First-principles data

melt-quenched amorphous InGaZnO4 (quench rate 270 K/ps), O atom (bonded to 2 In and 2 Zn; 3.41 Å from the defect) at interstitial H (charge +1; as a hydroxyl; nearest metals Zn at 2.5 Å, In at 2.8 Å, In at 2.8 Å, Ga at 3.0 Å and In at 3.1 Å)
functional: LAK on r2SCAN geometries
remark: such values missed their lab check; a learned potential made the glass
quadrupole coupling C_Q of ¹⁷O: 2.60 MHz